crystal & theory & remark & result \\
\hline
the gas-phase ligand exchange TiH3Br + SiH4 → TiH4 + SiH3Br & r2SCAN-D4//ωB97X-D3(BJ) & not checked against measurements & reaction enthalpy at 298 K 137.5 kJ/mol \\
gas-phase addition Ta((CH$_3$)$_3$CN)(N(CH$_3$)$_2$)3 + SiH$_2$Cl$_2$ → Ta(SiH$_2$ClNC(CH$_3$)$_3$)(N(CH$_3$)$_2$)3Cl & r2SCAN-D4//ωB97X-D3(BJ) & not checked against measurements & reaction enthalpy at 298 K -108.2 kJ/mol \\
MoO$_2$Cl$_2$ + SiHCl → MoO$_2$(SiHCl$_2$)Cl (insertion, gas phase) & ωB97M-V//ωB97X-D3(BJ) & this method missed its lab check on transition metals' reaction enthalpies; a species has a lower, rearranged form & reaction enthalpy at 298 K -164.3 kJ/mol; Gibbs energy of reaction at 100 °C and 1 bar -103.2 kJ/mol; Gibbs energy of reaction at 200 °C and 1 bar -85.7 kJ/mol; Gibbs energy of reaction at 300 °C and 1 bar -68.2 kJ/mol; Gibbs energy of reaction at 400 °C and 1 bar -50.8 kJ/mol \\
gas-phase proton-transfer reaction AlF$_2$I + HI → AlFI$_2$ + HF & PW6B95-D3(BJ)//ωB97X-D3(BJ) & - & reaction enthalpy at 298 K 33.6 kJ/mol \\